When an O vacancy (charge +1; the missing O was bonded to 2 In, 1 Ga and 1 Zn; nearest metals Zn at 1.9 Å, In at 2.2 Å, Ga at 2.4 Å, In at 2.6 Å and Zn at 3.1 Å) in amorphous InGaZnO_x (In/Ga/Zn molar ratio 2/1/2) is calculated with DFT (r2SCAN) (remark: not checked against measurements; a learned potential made the glass; it may ionize in a larger cell; this form is never the stable one in HSE06), the standard deviation of the whole ESR pattern from In, Ga and H hyperfine splittings is 70.5 mT, the standard deviation of the whole ESR pattern from In, Ga and H hyperfine splittings (without the nucleus that adds most) is 41.2 mT and the participation ratio of the spin (as a share of a cell of about 160 atoms) is 0.091.

We ran optB88-vdW//rev-vdW-DF2 on an adlayer of NH2 on Mo/Si-terminated tetragonal MoSi2(110) (1.25 nm² cell) (remark: not checked against measurements; the surface itself rearranges; at best metastable in rev-vdW-DF2; lies above a mixture of thinner and denser layers in rev-vdW-DF2) and found that its mean formation energy per adsorbate (13.6 per nm², against NH3(g) and H2(g)) is -0.17 eV.